HSE06+D3(BJ) run on BaRh2F12 (space group P-1), sheet, 2 layers finished: calculated band gap = 2.00 eV
r²SCAN run on MgLaRhSi2 (space group I-4m2), point defect Al_Si, 1 out of 10 finished: lattice constant a = 4.181 Å, lattice constant c = 10.91 Å, mean distance from the doped site to its 5 nearest neighbours = 2.590 Å, change in volume per atom = 1.073 %
GGA-PBEsol run on Pt4Ni3Ga (space group I4/mmm), (100)-oriented surface, 9.6-Å-thick slab finished: surface energy = 2.24 J/m²
r²SCAN run on InGa4P4As (space group Imm2), Mg substituting for Ga (site 3 of 4), 1 in 12 finished: substitution energy = 0.59 eV
SevenNet-0 (machine-learned potential) run on CdGa2HfO6 (space group P-3m1) finished: formation energy = -2.13 eV per atom
HSE run on BaCu2Te2 (space group Pnma), (010)-oriented surface, 6.6-Å-thick slab finished: electron affinity = 2.59 eV
r2SCAN+SOC run on Ca3Pd2 (space group R-3) finished: density of states within about 0.4 eV of the Fermi level = 0.406 states/eV per atom
r2SCAN+rVV10+SOC run on Pb2CdSe2Te (space group Immm), (010)-oriented surface, 9.1-Å-thick slab finished: ionization energy = 4.51 eV
r²SCAN run on SrTcO3 (space group Imma), neutral point defect V_Sr, 30-atom cell, chemical potentials of the pure elements finished: formation energy = 4.58 eV
GGA-PBEsol run on Mn3Ge (space group P6_3/mmc), point defect Si_Ge, 1 out of 6 finished: density of states within about 0.4 eV of the Fermi level = 1.218 states/eV per atom, spin polarisation near the Fermi level = 39.07 %, net spin moment of the cell = 25.98 μB, largest spin moment on one atom = 1.493 μB
GGA-PBEsol run on Sc3NiAu2 (space group P-3m1) finished: volume = 17.8 Å³ per atom
r²SCAN run on K2VCl3F (space group Immm) (remark: not the ground state) finished: formation energy = -2.29 eV per atom
HSEsol run on V3GaC2 (space group P6_3/mmc), neutral point defect Vac_V (6-fold site), 48-atom supercell finished: density of states within about 0.4 eV of the Fermi level = 0.378 states/eV per atom
LDA run on SrRh2P2 (space group P3_221), point defect Ir_Rh (site 2 of 2), 1 out of 12 (remark: doubtful: it includes the strain energy of another functional's geometry) finished: substitution energy = 0.21 eV
GGA-PBEsol run on TiMnFe4 (space group F-43m), neutral Fe vacancy, 24-atom cell (remark: doubtful) finished: mean outward shift of the defect site's first shell of neighbours = -0.078 Å, largest shift of a host atom = 0.082 Å
HSEsol run on Nb2VMo (space group F-43m) finished: calculated band gap = 0.00 eV
SOGGA run on Bi2Al4O9 (space group Pbam), point defect Zn_Bi, 1 out of 4 finished: net spin moment of the cell = 0.965 μB, largest spin moment on one atom = 0.144 μB
GGA-PBEsol run on LiEuH3 (space group Pm-3m), point defect Cu_Li, 1 out of 7 finished: density of states within about 0.4 eV of the Fermi level = 1.047 states/eV per atom, spin polarisation near the Fermi level = 99.66 %, net spin moment of the cell = 49 μB, largest spin moment on one atom = 6.742 μB
HISS run on Fe3CoPt4 (space group P4/mmm), (110)-oriented surface, 3.8-Å-thick slab (remark: doubtful: the cells may be in different spin or electronic states, so their differences needn't come from the stated change) finished: magnetic moment = 1.77 μB per atom
GGA-PBEsol run on VCoAs, (110) slab, ~8 Å thick, indexed on the ordered crystal's axes, outermost Co replaced by Ru finished: density of states within about 0.2 eV of the Fermi level = 0.545 states/eV per atom, spin polarisation near the Fermi level = 18.16 %, largest spin moment on one atom = 0.360 μB
r2SCAN+rVV10 run on MnNiSe2 (space group P-3m1), (10-10) surface, 12.6 Å film finished: density of states within about 0.2 eV of the Fermi level = 0.633 states/eV per atom, spin polarisation near the Fermi level = -17.51 %, largest spin moment on one atom = 4.547 μB
GGA-PBEsol run on CsIF (space group I4/mmm), (110) surface, 9.3 Å film finished: surface energy = 0.07 J/m²
TASK run on La4SnSb2 (space group I-42d) finished: density of states within about 0.4 eV of the Fermi level = 0.826 states/eV per atom
DD-r2SCANH run on NaCl-type baria finished: calculated band gap = 4.31 eV; vs experiment: band gap 4.0 eV (rocksalt)
r²SCAN run on La2PdSi3 (space group Fmmm), point defect Ca_La (next to 4 Pd and 8 Si), 1 out of 8 finished: lattice constant a = 8.321 Å, lattice constant b = 8.806 Å, lattice constant c = 14.37 Å, mean distance from the doped site to its 12 nearest neighbours = 3.253 Å, change in volume per atom = -0.604 %
HISS run on Tl2MnGeCl6 (space group R-3), (10-10) surface, 8.3 Å film (remark: not the ground state) finished: ionization energy = 7.27 eV
MS-PBEl run on Cu3Au-type TaIr3, point defect Fe_Ir, 1 out of 24 (remark: doubtful: it includes the strain energy of another functional's geometry) finished: substitution energy = 0.90 eV
LDA run on M-yttrium orthotantalate (space group C2/c), point defect Sn_Y, 1 out of 4 (remark: doubtful) finished: net spin moment of the cell = 0.000 μB, largest spin moment on one atom = 0.000 μB
HSE run on Ag6Sn5 (space group C2/m), neutral Sn vacancy (4-fold site), 33-atom cell, Ag-rich (remark: doubtful: it includes the strain energy of another functional's geometry) finished: formation energy = 0.57 eV
r2SCAN+rVV10 run on Ta5Ni8 (space group R-3m), (10-11) surface, 8.1 Å film finished: density of states within about 0.2 eV of the Fermi level = 0.998 states/eV per atom
r2SCAN+D3(BJ)+SOC run on Ga2BAs2Sb (space group Imm2), (100)-oriented surface, 7.8-Å-thick slab (remark: doubtful: it includes the strain energy of another functional's geometry) finished: surface energy = 0.89 J/m²
GGA-PBEsol run on Ti3MoAl2 (space group P-3m1) finished: lowest optical phonon at the zone centre (negative if imaginary) = 141.1 cm⁻¹